Calculated properties

- GaAs in #216, Si_As at the As core of the Frank partial bounding an intrinsic stacking fault, Burgers vector 1/3⟨111⟩, line along ⟨110⟩, fault plane (111), lowest core structure found, one defect per 16.0 Å of line: r²SCAN nearest-neighbor distance of Si at the dislocation core, charge state -1 2.4 angstrom, Loewdin partial charge of the silicon atom at the dislocation core, for overall defect charge -1 0.05 e, distance from the dislocation core center to the most stable site, q = -1 4.1 angstrom, excess Voronoi volume of its most stable site in the clean dislocation core, for charge state -1 13.4 %
- Ru in P63/mmc, Si on Ru's site at the prismatic ⟨a⟩ edge dislocation, Burgers vector 1/3⟨11-20⟩, line along [0001], glide plane (1-100), one defect per 8.5 Å of line: PBEsol bulk value of the shortest Si bond length 2.63 angstrom, q_Löwdin(Si), bulk -0.27 e